Calculated properties

1. (10-10)-oriented C2SiZr surface [P6_3mc], 11.4 Å thick film: PBE valence band maximum below the vacuum level 3.04 eV
2. silver indium telluride (AgInTe2) [R3m], (11-20) face, 6.6 Å thick film: revPBE valence band maximum below the vacuum level 4.47 eV
3. BrNSn2 [Pmn2_1], two-dimensional (2D) nanosheet, N = 2 layers: PBE0@PBE valence band maximum below the vacuum level 5.82 eV
4. (110)-oriented B3 aluminum antimonide surface, 19.5 Å thick film: LDA valence band maximum below the vacuum level 5.02 eV [observed: ionisation energy 5.22 eV (single crystal, (110) face, 2e+17 carriers per cm³, 300 K, p-type, photoemission threshold)]
5. lithium antimonate (LiSbO3) [R-3], (11-20) face, 5.2 Å thick film: HSE06 valence band maximum below the vacuum level 8.19 eV
6. (11-20)-oriented ordered AlAs0.5Sb0.5 surface [R3m], 4.2 Å thick film: PBE0@PBE valence band maximum below the vacuum level 6.12 eV
7. lutetium oxide (Lu2O3), (0001)-oriented film, ~12 Å thick: PBE valence band maximum below the vacuum level 6.62 eV
8. 1T-tin disulfide, two-dimensional (2D) nanosheet, 1-layer: LDA valence band maximum below the vacuum level 6.93 eV [observed: SnS2 (P-3m1): ionisation energy 6.44 eV (single crystal, 300 K, slight surface contamination, possible band bending, XPS)]
9. (100)-oriented body-centered tetragonal zinc oxide surface, 5.5 Å thick film: PBE valence band maximum below the vacuum level 5.36 eV [observed: ZnO (P63mc): ionisation energy 7.92 eV]
10. ordered Sb2Se0.5Te2.5 [C2/m], two-dimensional (2D) nanosheet, N = 2 layers: HSEsol valence band maximum below the vacuum level 4.98 eV
11. alpha-magnesium chloride [R-3m], two-dimensional (2D) nanosheet, N = 2 layers: LDA valence band maximum below the vacuum level 8.37 eV
12. (100)-oriented rutile germanium dioxide surface, 11.2 Å thick film: revPBE valence band maximum below the vacuum level 8.16 eV